AlCrO₃ (No. 148), at 600 K
functional: r2SCAN+U
cubic anharmonic force as a percentage of the harmonic force at classical thermal displacements: 16
% of heat-carrying phonon scattering from 4ph processes: 5
percent of lattice heat conduction due to interband phonon tunneling: 5

Pb₂Ge(SeO₃)₄ (No. 14), at 600 K
functional: r²SCAN
cubic anharmonic force as a percentage of the harmonic force at classical thermal displacements: 21
% of heat-carrying phonon scattering from 4ph processes: 18
percent of lattice heat conduction due to interband phonon tunneling: 45

LiSm2OsO6 (P21/c), at 600 K
functional: r²SCAN
cubic anharmonic force as a percentage of the harmonic force at classical thermal displacements: 22
% of heat-carrying phonon scattering from 4ph processes: 13
percent of lattice heat conduction due to interband phonon tunneling: 26

hexagonal WSi₂, at 300 K
functional: r²SCAN
cubic anharmonic force as a percentage of the harmonic force at classical thermal displacements: 11
% of heat-carrying phonon scattering from 4ph processes: 2
percent of lattice heat conduction due to interband phonon tunneling: 2

Tb3ReO7 (Amm2), at 300 K
functional: r²SCAN
cubic anharmonic force as a percentage of the harmonic force at classical thermal displacements: 16
% of heat-carrying phonon scattering from 4ph processes: 12
percent of lattice heat conduction due to interband phonon tunneling: 18

Ca₃BN₃ (No. 123), at 600 K
functional: r²SCAN
cubic anharmonic force as a percentage of the harmonic force at classical thermal displacements: 24
% of heat-carrying phonon scattering from 4ph processes: 26
percent of lattice heat conduction due to interband phonon tunneling: 8

Gd₂CF₂ (No. 164), at 600 K
functional: r²SCAN
cubic anharmonic force as a percentage of the harmonic force at classical thermal displacements: 23
% of heat-carrying phonon scattering from 4ph processes: 12
percent of lattice heat conduction due to interband phonon tunneling: 11

FeAl6 (Cmcm), at 600 K
functional: r²SCAN
cubic anharmonic force as a percentage of the harmonic force at classical thermal displacements: 23
% of heat-carrying phonon scattering from 4ph processes: 16
percent of lattice heat conduction due to interband phonon tunneling: 27

Na2Zn2O3 (P43212), at 300 K
functional: r²SCAN
cubic anharmonic force as a percentage of the harmonic force at classical thermal displacements: 24
% of heat-carrying phonon scattering from 4ph processes: 10
percent of lattice heat conduction due to interband phonon tunneling: 17

Sr9Cu2Zn4O14 (C2/m), at 300 K
functional: r²SCAN
cubic anharmonic force as a percentage of the harmonic force at classical thermal displacements: 20
% of heat-carrying phonon scattering from 4ph processes: 6
percent of lattice heat conduction due to interband phonon tunneling: 14

YSc3S6 (P21/m), at 300 K
functional: r²SCAN
cubic anharmonic force as a percentage of the harmonic force at classical thermal displacements: 17
% of heat-carrying phonon scattering from 4ph processes: 6
percent of lattice heat conduction due to interband phonon tunneling: 12

GdS₂ (No. 14), at 300 K
functional: r²SCAN
cubic anharmonic force as a percentage of the harmonic force at classical thermal displacements: 16
% of heat-carrying phonon scattering from 4ph processes: 5
percent of lattice heat conduction due to interband phonon tunneling: 6